- Al5 Co1 Hf1 (space group P4/mmm): r²SCAN nearest neighbours (Co–Al) 2.41 Å, nearest neighbours (Al–Al) 2.58 Å, nearest neighbours (Hf–Al) 2.87 Å
- Hf1 Na2 Se4 U1 (space group P2/m): r²SCAN nearest neighbours (Hf–Se) 2.74 Å, nearest neighbours (U–Se) 2.90 Å, nearest neighbours (Na–Se) 2.91 Å
- Al1 Ga5 La12 (space group Immm): r²SCAN nearest neighbours (Ga–Ga) 2.58 Å, nearest neighbours (La–Ga) 3.10 Å, nearest neighbours (La–Al) 3.43 Å
- Au3 Ba6 P1 (space group P21/c): r²SCAN nearest neighbours (Ba–P) 3.11 Å, nearest neighbours (Ba–Au) 3.21 Å